Task: estimate the r²SCAN + SOC result for YMnIr in Imma.
Answer: orbital moments (spins along b, Mn) 0.017 μB and orbital moments (spins along c, Mn) 0.015 μB

Q: What does HSE06 + SOC give for n-type conduction in MgS (magnesium sulfide) in P6_3mc?
A: The Seebeck coefficient at 900 K (doping 1e+18 per cm³) is -471 μV/K, the Seebeck coefficient at 900 K (doping 1e+19 per cm³) is -277 μV/K and the Seebeck coefficient at 900 K (doping 1e+20 per cm³) is -115 μV/K.

Q: What does r²SCAN with HSE06 band edges give for Li on the Ca site (Li_Ca) in Ca2LaNbO6 in Pc (under growth conditions most conducive to the defect, on the 2a site at (0.23, 0.25, 0.75))?
A: The formation energy with Fermi level at valence band top (charge +1) is 0.64 eV.

Q: What does r2SCAN meta-GGA give for Ir2HfAl in I4/mmm?
A: The quadrupole coupling size (Hf) is 161 MHz and the highest NQR line (Hf) is 34.4 MHz.

Task: estimate the r2SCAN meta-GGA result for the 193Ir Mössbauer spectrum of LaIr2GaSi in I4mm.
Answer: quadrupole splitting (Ir) -0.79 mm/s, field gradient Vzz (Ir) -4.81 ×10²¹ V/m² and field gradient's asymmetry (Ir) 0.64

Q: What does r²SCAN + SOC give for BaZnTiSe4 in P4/nbm?
A: The undoped Seebeck coefficient (c, 900 K) is -13 μV/K.

Q: What does r2SCAN meta-GGA give for SrCaAuZn in Amm2?
A: The field gradient Vzz (Au) is 22.6 ×10²¹ V/m², the field gradient's asymmetry (Au) is 0.05, the quadrupole coupling size (Au) is 299 MHz and the highest NQR line (Au) is 149 MHz.

Q: What does r2SCAN meta-GGA give for Sr2Au6Zn3 in R-3c?
A: The field gradient Vzz (Au) is 19.3 ×10²¹ V/m² and the field gradient's asymmetry (Au) is 0.72.